Q: What does r2SCAN give for the (110) facet of Hf3Cu4 [I4/mmm, tetragonal]?
A: The Ead (intact H2O, r2SCAN) is -1.15 eV.

Q: What does r2SCAN give for the (001) facet of Hf3TiC4 [P4/mmm, tetragonal]?
A: The Ead (intact H2O, r2SCAN) is -0.69 eV.

Q: What does r2SCAN give for the (210) facet of CaPtIn [Pnma, orthorhombic]?
A: The Ead (intact H2O, r2SCAN) is -0.85 eV.

Task: estimate the r2SCAN result for the (31-1) surface of Mn5O8 [C2/m].
Answer: Ead (intact H2O, r2SCAN) -0.66 eV

Task: estimate the r2SCAN result for the (110) facet of tetragonal Mn2B.
Answer: Ead (intact H2O, r2SCAN) -0.71 eV

Task: estimate the r2SCAN result for the (110) facet of orthorhombic RuB2.
Answer: Ead (intact H2O, r2SCAN) -0.55 eV

Q: What does r2SCAN give for the (010) surface of TbFe6Ga6 [Immm]?
A: The Ead (intact H2O, r2SCAN) is -0.98 eV.

Task: estimate the r2SCAN result for the (11-21) surface of HoRhIn [P-62m].
Answer: Ead (intact H2O, r2SCAN) -0.92 eV

Task: estimate the r2SCAN result for the (211) surface of A15 Nb3Ge [Pm-3n].
Answer: Ead (intact H2O, r2SCAN) -1.00 eV

Task: estimate the r2SCAN result for the (011) facet of La5RhSb2 [Pnma, orthorhombic].
Answer: Ead (intact H2O, r2SCAN) -0.83 eV

Task: estimate the r2SCAN result for the (010) facet of Sm2Cu2Tl [Cmmm, orthorhombic].
Answer: Ead (intact H2O, r2SCAN) -0.78 eV

Q: What does r2SCAN give for the (110) facet of In3GaSb4 [I-42m, tetragonal]?
A: The Ead (intact H2O, r2SCAN) is -0.56 eV.

Task: estimate the r2SCAN result for the (010) surface of Mn8Ge [Fmmm].
Answer: Ead (intact H2O, r2SCAN) -0.48 eV

Task: estimate the r2SCAN result for the (001) surface of Ta5Rh [C2/m].
Answer: Ead (intact H2O, r2SCAN) -1.03 eV

Task: estimate the r2SCAN result for the (11-21) facet of Zr3Cu4Ge2 [P-62m, hexagonal].
Answer: Ead (intact H2O, r2SCAN) -1.14 eV

Task: estimate the r2SCAN result for the (010) facet of NbPt3 [Pmmn, orthorhombic].
Answer: Ead (intact H2O, r2SCAN) -1.03 eV